When PdPtSTe [R3m] is calculated with rev-vdW-DF2, the DOS near E_F (about ±0.4 eV) is 0.555 states/eV per atom.

When Ni2GeSi [P21/m] is calculated with r2SCAN, the DOS near E_F (about ±0.4 eV) is 0.292 states/eV per atom.

We ran PBE on cubic palladium diselenide and found that its DOS near E_F (about ±0.4 eV) is 0.564 states/eV per atom.

We ran PBEsol on neutral v(C) (site 2 of 3) in Ti2Mo2C3 [R3m] (28-site supercell) and found that its DOS near E_F (about ±0.4 eV) is 0.567 states/eV per atom.

We ran r2SCAN on NiAs-type iron(II) telluride and found that its DOS near E_F (about ±0.4 eV) is 0.809 states/eV per atom, its spin polarization P close to the Fermi level is -37.72 % and its max. atomic spin moment m_s is 2.215 μ_B. As measured, FeTe (P4/nmm) has an ordered moment of 2 μB (for Fe, approximate value, slight excess Fe, neutron diffraction).

We ran PBE+D3(BJ) on Hf2ZrS5Te [P3m1] (remark: doubtful) and found that its DOS near E_F (about ±0.4 eV) is 0.149 states/eV per atom.

We ran PBEsol on Pt6AgAu5 [I4mm] (remark: doubtful) and found that its DOS near E_F (about ±0.4 eV) is 0.793 states/eV per atom.

We ran PBEsol on a sheet of SnGeS2Te2 and found that its DOS near E_F (about ±0.4 eV) is 0.318 states/eV per atom.

We ran vdW-DF on FePtPdNi [Pmmm] and found that its DOS near E_F (about ±0.4 eV) is 0.933 states/eV per atom, its spin polarization P close to the Fermi level is -54.94 % and its max. atomic spin moment m_s is 3.149 μ_B.

We ran r2SCAN+rVV10 on a neutral Al vacancy (site 3 of 5) in NiCuAl5 [R3m] (28-atom cell) and found that its DOS near E_F (about ±0.4 eV) is 0.379 states/eV per atom.

We ran r2SCAN on β-cobalt aluminide and found that its DOS near E_F (about ±0.4 eV) is 0.366 states/eV per atom.

When WNbSe2Te2 [P3m1] is calculated with r2SCAN+rVV10, the DOS near E_F (about ±0.4 eV) is 0.436 states/eV per atom.